With LAK, we obtain for NbV5C4 (space group P4/m) a mean atomic volume of 10.1 A^3/atom.
With DFT (PBEsol), we obtain for NaBa2RuO6 (space group Fm-3m) a mean atomic volume of 13.7 A^3/atom.